Relaxed structures from a DFT study of these cases:
- an O vacancy with added 2 H near the interface of Al2O3 on GaN(0001)
- an O vacancy near the interface of Al2O3 on GaN(0001)

They can include metastable forms and reference structures, such as a clean host or a free molecule. Learned potentials proposed many of the starting structures, and made any amorphous part.

A periodic cell (Al52Ga75H6N75O78, charge +4), relaxed in r2SCAN:
286
Lattice="11.4785 0 0 -0.4415 11.47 0 -0.3313 -0.3754 23.6772" pbc="T T T"
N 8.75 2.486 0.118
N 2.528 4.021 0.051
N 7.877 5.525 0.053
N 0.804 10.115 0.055
N 6.549 0.195 0.243
N 0.342 1.71 0.201
N 10.963 4.808 0.177
N 4.767 6.29 0.195
N 6.979 8.583 0.163
N 3.923 9.388 0.228
N 1.696 7.079 0.261
N 10.065 7.857 0.282
N 9.174 10.924 0.281
Ga 5.174 1.505 0.685
Ga 2.163 2.218 0.705
Ga 7.367 3.763 0.694
Ga 4.316 4.484 0.747
Ga 10.48 3.019 0.796
Ga 1.25 5.26 0.818
Ga 9.583 6.039 0.83
Ga 6.571 6.78 0.793
Ga 3.49 7.592 0.84
Ga 0.357 8.376 0.842
Ga 2.556 10.65 0.767
Ga 10.977 11.361 0.816
Ga 8.307 0.754 0.856
Ga 8.703 9.114 0.884
Ga 5.689 9.852 0.852
N 5.186 1.45 2.671
N 2.111 2.21 2.676
N 10.499 2.976 2.74
N 7.396 3.737 2.687
N 4.304 4.492 2.713
N 6.531 6.793 2.749
N 2.541 10.628 2.729
N 8.287 0.7 2.783
N 1.232 5.267 2.758
N 9.612 6.027 2.773
N 3.435 7.564 2.775
N 0.355 8.333 2.78
N 8.727 9.096 2.811
N 5.653 9.86 2.782
N 10.955 11.38 2.758
Ga 3.431 0.946 3.338
Ga 5.637 3.222 3.332
Ga 6.507 0.191 3.366
Ga 0.354 1.704 3.361
Ga 8.723 2.488 3.377
Ga 2.55 3.976 3.362
Ga 10.941 4.754 3.385
Ga 7.839 5.503 3.366
Ga 4.761 6.272 3.358
Ga 1.671 7.046 3.399
Ga 10.059 7.812 3.397
Ga 6.959 8.572 3.408
Ga 3.873 9.358 3.371
Ga 0.794 10.113 3.405
Ga 9.174 10.89 3.392
N 6.505 0.166 5.321
N 3.415 0.928 5.308
N 0.336 1.685 5.328
N 8.725 2.456 5.342
N 5.63 3.214 5.302
N 2.529 3.966 5.331
N 10.929 4.735 5.347
N 7.837 5.503 5.324
N 4.745 6.271 5.325
N 3.86 9.334 5.331
N 9.165 10.867 5.347
N 1.649 7.024 5.364
N 10.051 7.795 5.363
N 6.952 8.572 5.359
N 0.771 10.088 5.365
Ga 8.269 0.663 5.949
Ga 5.181 1.434 5.931
Ga 7.391 3.725 5.944
Ga 4.3 4.48 5.923
Ga 6.516 6.776 5.939
Ga 3.421 7.547 5.939
Ga 5.622 9.856 5.949
Ga 2.545 10.614 5.937
Ga 11.366 -0.094 5.958
Ga 2.093 2.185 5.965
Ga 10.492 2.951 5.97
Ga 1.209 5.232 5.971
Ga 9.598 6.002 5.954
Ga 0.332 8.3 5.98
Ga 8.725 9.08 5.958
N 11.361 -0.12 7.93
N 8.26 0.628 7.917
N 5.17 1.42 7.892
N 7.387 3.714 7.911
N 4.282 4.476 7.889
N 9.587 5.983 7.925
N 6.513 6.776 7.901
N 3.395 7.532 7.921
N 8.723 9.063 7.927
N 5.603 9.852 7.918
N 2.535 10.597 7.898
N 2.077 2.163 7.955
N 10.489 2.93 7.953
N 1.188 5.207 7.967
N 0.327 8.275 7.995
Ga 3.427 0.893 8.527
Ga 8.701 2.41 8.505
Ga 5.611 3.2 8.48
Ga 2.542 3.944 8.544
Ga 7.82 5.498 8.542
Ga 4.747 6.26 8.467
Ga 1.658 6.97 8.526
Ga 10 7.753 8.525
Ga 6.934 8.575 8.493
Ga 3.843 9.323 8.515
Ga 0.784 10.1 8.5
Ga 6.487 0.167 8.554
Ga 0.311 1.638 8.582
Ga 10.883 4.718 8.587
Ga 9.155 10.848 8.553
N 8.681 2.383 10.448
N 5.598 3.209 10.433
N 4.729 6.277 10.418
N 6.922 8.595 10.439
N 6.441 0.195 10.544
N 3.416 0.855 10.501
N 2.559 3.918 10.541
N 7.793 5.504 10.53
N 10.01 7.726 10.543
N 3.816 9.292 10.492
N 0.81 10.043 10.49
N 9.165 10.824 10.53
N 0.293 1.571 10.623
N 10.836 4.699 10.592
N 1.629 6.915 10.673
Ga 0.308 8.257 10.809
Ga 7.374 3.68 10.98
Ga 4.342 4.51 11.037
Ga 3.43 7.507 11.013
Ga 5.114 1.494 11.135
Ga 2.103 2.11 11.062
Ga 10.399 2.874 11.077
Ga 6.467 6.809 11.055
Ga 8.675 9.056 11.056
Ga 5.598 9.856 11.059
Ga 8.241 0.625 11.195
Ga 1.149 5.068 11.183
Ga 2.547 10.567 11.162
Ga -0.561 11.182 11.215
Ga 9.514 5.975 11.286
H 8.277 0.539 12.736
O 7.311 3.333 12.819
O 1.952 1.812 12.94
O 1.044 4.319 12.929
O 4.86 4.815 12.852
O 6.443 7.25 12.857
O 8.778 8.885 12.908
O 5.298 9.859 12.89
O 4.651 2.1 12.995
O 10.272 2.728 13.01
O 3.697 7.367 13.004
O -0.223 10.28 13.07
O 2.583 10.696 13.09
O 9.128 6.148 13.16
H 2.937 7.781 13.436
Al 0.453 2.492 13.636
Al 5.703 3.409 13.666
Al 7.982 7.48 13.722
Al 8.69 2.931 13.867
Al 5.306 8.293 13.883
Al 10.057 9.33 14.031
Al 4.188 10.77 13.952
Al 1.133 11.226 14.137
Al 3.22 2.255 14.173
Al 4.092 5.737 14.154
O 0.173 0.897 14.541
Al 1.196 4.816 14.561
O 8.537 1.426 14.829
O 4.072 3.827 14.947
O 2.455 5.972 14.916
O 6.887 8.622 14.86
O 5.423 0.513 14.963
Al 9.512 5.801 14.951
O 4.192 9.341 14.999
O 1.377 3.094 15.14
O 8.955 4.106 15.096
O 5.064 6.809 15.12
O 9.717 7.809 15.066
H 1.922 9.335 15.089
O 2.958 0.801 15.204
O 6.578 3.077 15.209
O 9.305 10.417 15.227
Al 10.066 0.677 15.327
O -0.247 5.356 15.261
O 1.104 9.771 15.389
O 7.568 6.088 15.464
Al 6.9 1.244 15.594
Al 7.819 9.717 15.94
Al 7.483 4.34 16.207
Al 6.496 7.335 16.186
Al 4.391 0.874 16.529
O 7.077 11.137 16.525
Al 2.401 6.547 16.628
O 10.534 1.721 16.665
Al 0.814 2.261 16.747
Al 4.119 9.2 16.743
Al 4.352 4.035 16.753
O 2.67 8.241 16.829
O 9.592 6.039 16.974
Al 9.598 7.815 17.047
Al -0.224 5.387 17.086
O 0.709 6.904 17.103
O 7.928 8.358 17.06
Al 0.972 8.93 17.076
O 6.064 1.518 17.194
O 3.761 2.453 17.266
O 5.955 4.663 17.322
O 5.358 8.084 17.389
O 10.712 9.133 17.421
O 0.422 3.808 17.506
O 3.188 5.238 17.48
O 3.986 10.8 17.467
O 8.559 3.929 17.687
Al 9.531 2.51 17.925
Al 7.079 0.44 18.068
O 1.535 1.377 18.07
O 1.587 9.835 18.528
O 8.549 1.2 18.575
Al 9.005 5.516 18.693
Al 3.415 2.379 19.044
O 9.704 7.402 19.021
O 10.802 5.161 19.12
Al 5.107 7.726 19.125
Al 1.569 0 19.209
Al 5.923 4.711 19.207
Al 10.264 9.391 19.187
O 5.909 10.882 19.277
O -0.609 11.11 19.338
O 10.571 2.336 19.359
Al 0.367 3.579 19.39
O 4.678 6.055 19.42
O 3.78 8.861 19.429
O 8.678 10.231 19.354
Al 4.107 10.696 19.418
O 2.207 3.678 19.468
Al 2.971 5.357 19.458
O 1.72 6.681 19.525
O 3.423 0.642 19.574
Al 9.875 0.588 19.649
O 4.883 3.32 19.636
O 7.553 5.28 19.694
Al 1.997 8.482 19.742
Al -0.171 6.781 19.832
O 6.544 8.172 19.946
Al 7.124 9.779 19.9
O 0.153 8.565 20.103
O 1.619 -0.243 21.142
O 6.765 2.131 21.311
O 0.506 3.748 21.264
O 3.088 5.18 21.335
O 3.991 10.659 21.344
O 9.344 0.713 21.374
O 3.449 2.318 21.525
O 5.831 4.812 21.529
O 10.728 6.31 21.492
O 2.068 8.69 21.53
Al 5.282 2.976 21.599
O 8.984 3.911 21.568
Al 3.184 0.494 21.723
Al 7.617 5.179 21.703
O 8.023 6.963 21.731
O 4.853 7.684 21.738
O 10.033 9.312 21.712
O 7.255 9.829 21.66
Al 2.245 3.677 21.83
Al 0.502 9.648 21.803
Al 8.36 2.186 21.919
Al 6.653 8.128 21.91
Al 10.6 4.555 22.016
Al 4.513 5.938 22.028
Al 9.63 7.568 22.137
Al 3.694 9.044 22.067
Al 8.789 10.549 22.139
H 6.256 -0.219 22.9
H -0.02 1.305 22.858
H 1.381 6.731 22.918
N 5.279 2.889 23.649
N 3.104 0.537 23.668

A periodic cell (Al52Ga75H6N75O78, charge +4), relaxed in r2SCAN:
286
Lattice="11.4785 0 0 -0.4415 11.47 0 -0.3313 -0.3754 23.6772" pbc="T T T"
N 2.536 4.008 0.041
N 0.803 10.101 0.048
N 8.757 2.477 0.13
N 7.886 5.515 0.059
N 6.548 0.188 0.238
N 0.343 1.7 0.201
N 10.971 4.793 0.174
N 4.763 6.289 0.191
N 6.971 8.574 0.16
N 3.916 9.383 0.226
N 1.697 7.071 0.257
N 10.066 7.844 0.281
N 9.172 10.908 0.286
Ga 5.17 1.496 0.677
Ga 2.161 2.21 0.704
Ga 7.373 3.755 0.699
Ga 4.316 4.485 0.749
Ga 10.486 3.01 0.805
Ga 1.254 5.251 0.814
Ga 9.591 6.027 0.834
Ga 6.572 6.77 0.792
Ga 3.488 7.586 0.844
Ga 0.356 8.367 0.843
Ga 5.686 9.848 0.849
Ga 2.548 10.646 0.763
Ga 10.977 11.35 0.815
Ga 8.308 0.744 0.858
Ga 8.7 9.099 0.885
N 5.184 1.453 2.663
N 2.111 2.213 2.672
N 10.501 2.978 2.744
N 7.394 3.739 2.687
N 4.305 4.497 2.71
N 6.532 6.794 2.745
N 2.54 10.631 2.723
N 8.286 0.701 2.783
N 1.235 5.268 2.753
N 9.614 6.026 2.775
N 3.436 7.566 2.775
N 0.356 8.332 2.779
N 8.726 9.094 2.81
N 5.652 9.862 2.777
N 10.956 11.38 2.755
Ga 3.431 0.948 3.337
Ga 5.636 3.225 3.331
Ga 6.505 0.194 3.364
Ga 0.355 1.705 3.361
Ga 8.722 2.49 3.377
Ga 2.552 3.98 3.364
Ga 10.946 4.756 3.389
Ga 7.838 5.507 3.37
Ga 4.764 6.275 3.362
Ga 1.673 7.047 3.402
Ga 10.06 7.813 3.4
Ga 6.957 8.573 3.408
Ga 3.872 9.361 3.371
Ga 0.794 10.113 3.405
Ga 9.174 10.89 3.39
N 6.502 0.179 5.316
N 3.414 0.938 5.303
N 0.336 1.696 5.325
N 8.722 2.47 5.338
N 5.627 3.228 5.299
N 2.532 3.979 5.33
N 10.933 4.747 5.348
N 7.835 5.516 5.327
N 4.75 6.282 5.325
N 3.861 9.344 5.328
N 9.164 10.878 5.342
N 1.653 7.033 5.363
N 10.053 7.806 5.363
N 6.953 8.581 5.356
N 0.771 10.095 5.362
Ga 8.268 0.678 5.944
Ga 5.179 1.449 5.928
Ga 7.386 3.738 5.947
Ga 4.301 4.497 5.931
Ga 3.426 7.557 5.943
Ga 5.625 9.868 5.948
Ga 2.546 10.623 5.936
Ga 11.367 -0.083 5.953
Ga 2.093 2.198 5.962
Ga 10.489 2.964 5.966
Ga 1.212 5.245 5.977
Ga 9.597 6.013 5.954
Ga 6.517 6.792 5.954
Ga 0.336 8.307 5.983
Ga 8.725 9.092 5.955
N 11.362 -0.098 7.92
N 8.259 0.655 7.908
N 5.164 1.448 7.887
N 2.074 2.185 7.948
N 10.48 2.953 7.946
N 7.377 3.737 7.912
N 4.282 4.505 7.895
N 9.584 5.999 7.92
N 6.517 6.805 7.918
N 3.407 7.549 7.919
N 8.727 9.085 7.92
N 5.609 9.874 7.911
N 2.536 10.611 7.894
N 1.192 5.226 7.973
N 0.333 8.284 7.998
Ga 6.484 0.194 8.541
Ga 3.422 0.911 8.516
Ga 8.691 2.437 8.508
Ga 5.603 3.226 8.491
Ga 2.546 3.963 8.546
Ga 7.821 5.516 8.549
Ga 4.752 6.286 8.501
Ga 1.681 6.988 8.54
Ga 9.997 7.771 8.52
Ga 6.944 8.61 8.51
Ga 3.852 9.339 8.514
Ga 0.781 10.117 8.491
Ga 9.154 10.873 8.543
Ga 0.304 1.666 8.568
Ga 10.882 4.739 8.582
N 5.576 3.244 10.446
N 6.435 0.244 10.518
N 3.4 0.877 10.488
N 8.661 2.423 10.452
N 7.801 5.525 10.536
N 4.75 6.312 10.453
N 10.01 7.745 10.529
N 6.947 8.661 10.465
N 3.837 9.329 10.472
N 0.793 10.06 10.48
N 9.165 10.87 10.506
N 0.28 1.619 10.599
N 2.561 3.935 10.55
N 10.836 4.725 10.585
N 1.662 6.939 10.678
Ga 0.319 8.26 10.765
Ga 2.085 2.126 11.037
Ga 7.348 3.711 11.008
Ga 5.099 1.521 11.125
Ga 10.378 2.908 11.076
Ga 4.337 4.551 11.068
Ga 6.504 6.857 11.055
Ga 3.463 7.57 11.121
Ga 8.721 9.109 11.084
Ga 5.595 9.923 11.062
Ga 2.543 10.571 11.118
Ga 8.232 0.657 11.182
Ga 1.15 5.096 11.156
Ga -0.569 11.241 11.194
Ga 9.521 5.998 11.288
H 8.248 0.536 12.715
O 7.22 3.368 12.839
O 6.634 7.349 12.846
O 1.024 4.294 12.9
O 4.722 4.798 12.949
O 9.038 8.978 12.932
O 5.3 10.03 12.92
O 1.859 1.722 12.959
O 4.612 2.013 13.005
O 10.221 2.74 13.014
O 3.861 7.591 12.958
O -0.235 10.605 13.046
O 2.559 10.696 13.033
O 9.186 6.179 13.171
Al 0.405 2.587 13.63
Al 8.175 7.627 13.726
Al 5.424 8.393 13.742
Al 5.609 3.384 13.766
Al 1.585 0.032 13.91
Al 8.602 2.952 13.89
Al 4.093 6.125 13.933
Al 4.12 11.001 13.918
Al 3.164 2.267 14.22
Al 10.291 9.424 14.159
Al 1.26 4.836 14.516
H 1.208 8.911 14.593
O 0.209 1.054 14.753
O 8.513 1.392 14.761
O 6.93 8.732 14.841
H 3.393 8.906 14.757
O 2.556 5.936 14.861
Al 9.527 5.793 14.958
O 4.122 9.486 15.03
O 5.46 0.52 15.059
O 3.008 0.694 15.093
O 1.481 3.125 15.084
O 4.164 3.514 15.051
O 8.965 4.119 15.111
O 5.087 6.992 15.054
O 9.612 7.791 15.094
O 6.672 3.062 15.217
O -0.199 5.344 15.228
O 0.547 9.33 15.16
O 9.365 10.445 15.287
Al 10.021 0.711 15.352
Al 6.937 1.261 15.643
O 7.527 6.07 15.597
Al 7.864 9.768 15.967
Al 6.489 7.406 16.145
Al 7.478 4.349 16.246
Al 4.42 0.91 16.591
Al 0.698 2.142 16.606
Al 2.462 6.519 16.562
O 2.625 8.258 16.59
O 7.161 11.198 16.593
O 10.367 1.75 16.703
Al 4.33 3.948 16.787
Al 4.05 9.213 16.878
O 9.645 6.005 16.969
Al 0.872 8.762 16.981
Al -0.185 5.322 17.063
O 0.775 6.833 17.082
Al 9.502 7.764 17.057
O 7.872 8.396 17.087
O 6.09 1.547 17.246
O 3.748 2.398 17.419
O 5.926 4.581 17.352
O 5.315 8.076 17.382
O 10.652 9.032 17.44
O 0.427 3.715 17.457
O 3.199 5.222 17.464
O 3.986 10.83 17.505
O 8.548 3.94 17.731
O 1.437 1.1 17.753
Al 9.493 2.517 18.015
Al 7.094 0.471 18.131
O 1.541 9.716 18.409
O 8.519 1.237 18.726
Al 9.02 5.503 18.705
Al 1.549 -0.075 19.043
O 9.657 7.326 19.048
O 10.843 5.121 19.093
Al 5.104 7.702 19.126
Al 3.526 2.377 19.22
Al 5.951 4.699 19.198
Al 10.243 9.353 19.19
O 3.751 8.851 19.323
O 5.897 10.879 19.297
O -0.611 11.054 19.332
O 10.623 2.293 19.378
Al 0.396 3.549 19.354
O 2.23 3.635 19.445
Al 2.966 5.341 19.439
O 4.682 6.029 19.416
O 8.669 10.215 19.359
Al 4.101 10.696 19.434
O 3.345 0.601 19.543
O 1.717 6.654 19.516
Al 9.902 0.562 19.678
O 4.979 3.298 19.716
O 7.563 5.271 19.716
Al 1.963 8.455 19.708
Al -0.179 6.737 19.833
O 6.533 8.166 19.943
Al 7.116 9.772 19.904
O 0.132 8.52 20.09
O 1.598 -0.296 21.118
O 0.521 3.74 21.247
O 3.097 5.153 21.317
O 3.967 10.633 21.321
O 9.381 0.689 21.404
O 6.78 2.081 21.358
O 3.438 2.288 21.446
O 10.719 6.277 21.488
O 2.066 8.66 21.496
Al 5.33 2.977 21.636
O 8.992 3.887 21.568
O 5.846 4.816 21.569
Al 3.133 0.457 21.703
Al 7.628 5.172 21.712
O 8.017 6.958 21.736
O 4.835 7.68 21.713
O 10.029 9.286 21.706
O 7.251 9.818 21.663
Al 2.245 3.664 21.826
Al 0.493 9.625 21.793
Al 8.383 2.16 21.933
Al 6.647 8.119 21.912
Al 10.61 4.525 22.013
Al 4.511 5.928 22.024
Al 9.629 7.545 22.136
Al 3.674 9.026 22.072
Al 8.792 10.525 22.148
H 6.263 -0.22 22.895
H -0.026 1.294 22.858
H 1.382 6.725 22.914
N 3.097 0.532 23.648
N 5.274 2.884 23.649

A periodic cell (Al52Ga75H6N75O78, charge +4), relaxed in r2SCAN:
286
Lattice="11.4785 0 0 -0.4415 11.47 0 -0.3313 -0.3754 23.6772" pbc="T T T"
N 2.532 4.005 0.033
N 0.793 10.102 0.05
N 8.753 2.479 0.14
N 7.88 5.515 0.069
N 6.548 0.189 0.244
N 0.338 1.7 0.206
N 10.963 4.795 0.183
N 4.757 6.285 0.201
N 6.969 8.574 0.165
N 3.914 9.385 0.208
N 1.694 7.072 0.256
N 10.057 7.847 0.29
N 9.162 10.911 0.289
Ga 5.168 1.492 0.678
Ga 2.16 2.209 0.697
Ga 7.369 3.757 0.702
Ga 4.31 4.481 0.746
Ga 10.484 3.012 0.807
Ga 1.254 5.251 0.805
Ga 9.586 6.031 0.836
Ga 6.567 6.771 0.79
Ga 3.486 7.592 0.834
Ga 0.352 8.367 0.837
Ga 5.679 9.847 0.84
Ga 2.546 10.643 0.751
Ga 10.971 11.349 0.811
Ga 8.306 0.747 0.866
Ga 8.695 9.102 0.889
N 5.195 1.452 2.672
N 2.12 2.214 2.671
N 7.405 3.74 2.697
N 4.312 4.497 2.712
N 1.246 5.27 2.749
N 6.54 6.797 2.749
N 2.548 10.632 2.719
N 8.296 0.704 2.797
N 10.509 2.979 2.752
N 9.623 6.03 2.78
N 3.444 7.571 2.771
N 0.365 8.335 2.778
N 8.735 9.1 2.819
N 5.659 9.866 2.779
N 10.962 11.382 2.759
Ga 3.439 0.948 3.331
Ga 5.644 3.227 3.328
Ga 6.515 0.194 3.369
Ga 0.368 1.705 3.357
Ga 8.733 2.493 3.382
Ga 2.56 3.982 3.359
Ga 10.958 4.761 3.383
Ga 7.849 5.512 3.366
Ga 4.77 6.279 3.354
Ga 1.683 7.05 3.396
Ga 10.073 7.816 3.396
Ga 6.966 8.576 3.404
Ga 3.879 9.363 3.365
Ga 0.805 10.114 3.399
Ga 9.185 10.893 3.396
N 6.528 0.181 5.338
N 3.433 0.94 5.303
N 0.361 1.698 5.326
N 5.647 3.232 5.301
N 2.55 3.982 5.327
N 10.955 4.753 5.347
N 7.858 5.523 5.326
N 4.768 6.289 5.321
N 3.88 9.347 5.327
N 8.746 2.472 5.359
N 1.674 7.039 5.36
N 10.078 7.81 5.363
N 6.976 8.586 5.359
N 0.795 10.098 5.361
N 9.188 10.884 5.364
Ga 5.193 1.456 5.92
Ga 7.404 3.751 5.934
Ga 4.318 4.505 5.922
Ga 6.535 6.794 5.946
Ga 3.445 7.561 5.944
Ga 5.641 9.86 5.942
Ga 2.568 10.626 5.936
Ga -0.077 -0.08 5.955
Ga 8.294 0.681 5.952
Ga 2.117 2.204 5.963
Ga 10.526 2.972 5.958
Ga 1.236 5.253 5.975
Ga 9.622 6.019 5.952
Ga 0.361 8.312 5.987
Ga 8.75 9.087 5.951
N -0.067 -0.093 7.933
N 5.187 1.456 7.887
N 2.108 2.192 7.95
N 10.534 2.964 7.945
N 7.406 3.757 7.905
N 4.311 4.513 7.884
N 9.62 6.009 7.921
N 6.547 6.812 7.909
N 3.438 7.555 7.919
N 8.767 9.08 7.927
N 5.636 9.862 7.916
N 2.571 10.617 7.894
N 8.3 0.662 7.977
N 1.225 5.236 7.966
N 0.369 8.293 7.997
Ga 6.477 0.18 8.486
Ga 3.442 0.914 8.53
Ga 8.745 2.498 8.453
Ga 5.628 3.241 8.479
Ga 2.577 3.975 8.55
Ga 7.855 5.541 8.547
Ga 4.783 6.291 8.499
Ga 10.048 7.771 8.539
Ga 6.983 8.603 8.511
Ga 3.869 9.338 8.531
Ga 0.83 10.114 8.517
Ga 9.229 10.843 8.514
Ga 0.352 1.671 8.591
Ga 10.926 4.758 8.585
Ga 1.713 6.994 8.558
N 8.727 2.481 10.449
N 5.621 3.255 10.425
N 4.794 6.311 10.442
N 6.479 0.233 10.534
N 3.446 0.881 10.495
N 2.601 3.956 10.539
N 7.845 5.545 10.532
N 10.063 7.756 10.547
N 7.008 8.656 10.457
N 3.869 9.341 10.49
N 0.848 10.069 10.499
N 0.336 1.621 10.618
N 10.874 4.743 10.582
N 1.703 6.947 10.649
N 9.224 10.874 10.565
Ga 8.29 0.679 10.682
Ga 0.373 8.273 10.823
Ga 7.37 3.751 10.99
Ga 5.139 1.535 11.114
Ga 2.149 2.156 11.079
Ga 10.47 2.932 11.095
Ga 4.37 4.557 11.078
Ga 6.531 6.86 11.08
Ga 3.502 7.563 11.128
Ga 8.765 9.088 11.133
Ga 5.642 9.877 11.056
Ga 1.195 5.114 11.179
Ga 2.585 10.592 11.193
Ga 9.559 6.009 11.309
Ga -0.478 11.25 11.274
O 7.274 3.386 12.819
O 2.002 1.875 12.947
O 4.752 2.022 12.927
O 0.999 4.347 12.895
O 6.653 7.337 12.856
O 3.897 7.53 12.939
O 5.441 9.981 12.888
O 10.271 2.706 13.014
O 4.748 4.777 12.958
O 9.076 8.979 12.968
O -0.212 10.537 13.032
O 2.622 10.735 13.107
O 9.191 6.162 13.194
H 0.153 7.371 13.325
H 0.764 7.796 13.443
H 8.391 0.536 13.73
Al 0.493 2.514 13.66
Al 8.186 7.64 13.739
Al 8.666 3.033 13.84
Al 5.644 3.383 13.755
Al 5.392 8.338 13.826
Al 4.068 6.093 13.947
Al 4.215 10.731 13.951
Al 3.352 2.025 14.133
Al 10.395 9.368 14.246
Al 1.133 11.099 14.257
O 8.532 1.204 14.418
Al 1.208 4.833 14.526
O 0.235 0.97 14.701
O 2.555 5.876 14.885
O 6.988 8.646 14.857
O 5.292 0.564 14.975
O 4.204 3.368 15.037
Al 9.507 5.795 15.011
O 4.412 9.385 15.02
O 9 4.073 15.146
O 5.134 6.852 15.066
O 9.641 7.775 15.133
O 6.791 2.952 15.184
O 1.294 3.162 15.156
O -0.229 5.394 15.245
O 0.545 9.651 15.239
Al 10.117 0.629 15.341
O 2.868 0.688 15.25
O 9.303 10.418 15.255
O 7.559 6.011 15.631
Al 6.739 1.214 15.665
Al 7.838 9.734 15.986
Al 6.493 7.346 16.162
Al 7.478 4.305 16.276
O 7.564 -0.227 16.492
Al 4.212 0.852 16.618
O 10.271 1.791 16.595
Al 0.674 2.196 16.616
Al 2.421 6.548 16.56
O 2.61 8.269 16.637
Al 4.085 9.165 16.698
Al 4.249 3.916 16.766
Al 0.882 8.908 16.901
O 9.627 5.992 17.016
Al -0.19 5.346 17.069
O 0.744 6.851 17.098
Al 9.519 7.761 17.101
O 7.873 8.385 17.122
O 5.951 1.48 17.244
O 5.885 4.507 17.311
O 3.651 2.397 17.447
O 5.307 8.035 17.377
O 0.336 3.719 17.515
O 3.148 5.212 17.46
O 10.642 9.046 17.466
O 3.931 10.747 17.471
O 1.323 1.111 17.779
O 8.509 3.921 17.753
Al 9.471 2.506 17.997
Al 7.032 0.451 18.106
O 1.517 9.752 18.442
O 8.481 1.206 18.661
Al 9.004 5.497 18.734
Al 1.504 -0.064 19.069
O 9.639 7.329 19.076
Al 5.071 7.688 19.109
Al 5.921 4.681 19.161
O 10.792 5.11 19.17
Al 10.226 9.351 19.204
Al 3.501 2.375 19.253
O 5.857 10.839 19.255
O 10.564 2.271 19.374
Al 0.341 3.538 19.386
Al 2.932 5.341 19.432
O 4.662 6.005 19.401
O 3.726 8.81 19.406
O 8.632 10.208 19.351
Al 4.042 10.645 19.383
O -0.652 11.052 19.377
O 3.317 0.591 19.514
O 2.19 3.63 19.482
O 1.682 6.642 19.537
Al 9.845 0.545 19.673
O 4.97 3.284 19.719
O 7.522 5.263 19.711
Al 1.933 8.451 19.695
Al -0.196 6.738 19.852
O 6.5 8.146 19.948
Al 7.08 9.752 19.895
O 0.108 8.523 20.112
O 1.578 -0.281 21.135
O 0.485 3.706 21.273
O 3.081 5.151 21.32
O 3.951 10.636 21.306
O 9.337 0.685 21.401
O 6.769 2.075 21.365
O 3.429 2.277 21.435
O 10.715 6.285 21.521
O 2.038 8.659 21.502
Al 5.321 2.975 21.634
O 8.971 3.891 21.576
O 5.827 4.804 21.594
Al 3.129 0.446 21.7
Al 7.604 5.169 21.71
O 8.002 6.95 21.74
O 4.826 7.662 21.738
O 9.999 9.287 21.717
O 7.222 9.812 21.657
Al 2.226 3.657 21.807
Al 0.477 9.624 21.785
Al 8.369 2.162 21.941
Al 6.627 8.108 21.907
Al 10.59 4.531 22.02
Al 4.494 5.919 22.03
Al 3.66 9.02 22.038
Al 9.612 7.548 22.143
Al 8.761 10.521 22.147
H 6.264 -0.217 22.901
H -0.028 1.296 22.862
H 1.378 6.732 22.912
N 3.097 0.532 23.651
N 5.27 2.878 23.658
